Computed values

According to DFT (r2SCAN), CaRh2O4 in Fd-3m (remark: doubtful: it includes the strain energy of another functional's geometry) has a ΔH_f of -1.52 eV per atom. At the DFT (PBE) level, a neutral Si-on-C antisite in TaSiCSn in Pmm2 (32-atom cell) shows a greatest distance moved by any host atom of 1.058 angstrom. At the DFT (PBE) level, the (110) facet of Li2PtSb in F-43m (film thickness 4.5 Å) shows a work function of 3.71 eV. According to DFT (PBEsol), ordered Si0.625Ge0.375 in P-43m (remark: doubtful: the result may have an error that comes from the set-up or the analysis) has an average nearest-neighbor distance of 2.375 angstrom. According to DFT (PBEsol), a neutral tin vacancy (site 2 of 2) in Sn3N4 in P31c (calculated in a cell of 28 atoms) has a mean outward displacement of first-shell atoms from the defect site of 0.189 angstrom and a greatest distance moved by any host atom of 0.603 angstrom. According to DFT (PBE), a neutral indium vacancy in WZ InP (calculated in a cell of 36 atoms) (remark: doubtful: the moment doesn't fit the electron count, so bands are partly filled on this k-mesh) has a M_tot per cell of 1.498 μB and a maximum local spin moment of 0.240 μB. At the DFT (PBEsol) level, a neutral gallium vacancy (4-fold site) in GaAlNAs in P3m1 (32-atom cell, μ_i = μ_i(pure element)) shows an energy of formation of -0.07 eV. At the DFT (PBE) level, HfZr3Nb2C3N3 in Pm shows a ΔH_f of -1.28 eV per atom. According to DFT (PBE), the (010) surface of TiW2 in Cmmm (13.5 Å film) has a specific surface energy of 2.66 J m-2. According to PET-OMAD-S (machine-learned potential), the (010) facet of MgCd2S3 in Imm2 (film thickness 12.2 Å) has a specific surface energy of 0.44 J m-2. At the DFT (PBE) level, the (11-20) facet of CdHgZnS3 in P3m1 (film thickness 8.0 Å) (remark: doubtful: it includes the strain energy of another functional's geometry) shows a specific surface energy of 0.22 J m-2. At the PBE+D3(BJ) level, WMoS2Se2 in Pm shows a mean atomic volume of 18.6 A^3/atom. At the LDA (VWN) level, LiBiCl4 in C2/m shows an electron effective mass m* of 0.71 m0. At the PBE+D3(BJ) level, Ta2ZrPtSe8 in C2 shows a density of 8.125 g cm⁻³, an average nearest-neighbor distance of 2.562 angstrom, a lattice constant a of 11.98 angstrom, a unit-cell edge length b of 7.109 angstrom, a lattice constant c of 6.145 angstrom and an angle β between the conventional lattice vectors a and c of 90.08 deg. According to DFT (PBEsol), the (0001) surface of trigonal Te in P3121 (6.0 Å film) (remark: doubtful: it includes the strain energy of another functional's geometry) has a specific surface energy of 0.26 J m-2. According to vdW-DF-cx, the (010) facet of PtPdGeSi in Pmc21 (film thickness 12.3 Å) has a near-Fermi-level density of states (DOS, window half-width ≈ 0.2 eV) of 0.451 states/eV per atom. At the DFT (r2SCAN) level, the (100) facet of TaVO5 in Pmn21 (film thickness 9.4 Å) shows a computed smallest direct gap of 2.075 eV. At the MACE-MPA-0 (machine-learned potential) level, a neutral O vacancy in 2H-AuAlO2 in P63/mmc (32-atom cell, from the pure elements) shows an energy of formation of 3.84 eV. At the DFT (PBE) level, a neutral As-on-Ga antisite (site 4 of 4) in Ga4Al2As5Sb in P3m1 (36-atom cell, from the pure elements) shows an energy of formation of 1.75 eV. At the SevenNet-0 (machine-learned potential) level, Mg2TiGeO6 in R3 shows a B_0 of 160 GPa. At the DFT (PBE) level, RuNiAl2 in P4/mmm shows a lattice constant a of 3.002 angstrom and a lattice constant c of 5.725 angstrom. Experimentally, bulk HfO2 (phase not stated) has a smallest direct gap of 5.9 eV. At the DFT (PBE) level, the (100) facet of rutile HfO2 (film thickness 9.7 Å) shows a computed smallest direct gap of 4.236 eV. At the PBEsol+D3(BJ) level, Cs substituting for K in KBiF6 in Ia-3 (1 in 4) (remark: doubtful: it includes the strain energy of another functional's geometry) shows a substitutional energy of -0.07 eV. At the DFT (PBE) level, the (110) facet of YLuN2 in P4/mmm (film thickness 9.5 Å) shows an ionization potential (IP) of 3.10 eV. According to r2SCAN+rVV10, ordered Na2Se0.5S2.5 in Cm (remark: doubtful) has a m_h* (harmonic average over directions) of 1.581 m0. According to PBE+D3(BJ), a free-standing 2D crystal of TiSn2S4Se2 in Cm (thickness 1 layer) (remark: doubtful: the gap is so narrow that the bands may be inverted) has a m_h* (harmonic average over directions) of 0.282 m0. According to DFT (PBE), a neutral germanium vacancy in MgGeP2 in I-42d (32-atom cell, μ_i = μ_i(pure element)) has an energy of formation of 2.76 eV. When Pd2Si (P-62m) is measured, the formation enthalpy is -0.828 eV/atom (298 K). According to DFT (PBEsol), hexagonal Pd2Si has a ΔH_f of -0.76 eV per atom. According to DFT (PBEsol), MoN in P63/mmc has a lattice constant a of 2.834 angstrom and a lattice constant c of 11.30 angstrom. According to PET-OMat-S (machine-learned potential), a neutral niobium vacancy in ordered Ta0.5Nb0.5N in Pmma (32-atom cell, μ_i = μ_i(pure element)) has an energy of formation of 1.11 eV. At the SevenNet-0 (machine-learned potential) level, ordered Ge1.5Si1.5N4 in Cc shows a B_0 of 182 GPa. At the revPBE+D3(BJ) level, the (100) surface of InBAlAs3 in Imm2 (9.6 Å film) shows a work function of 4.54 eV.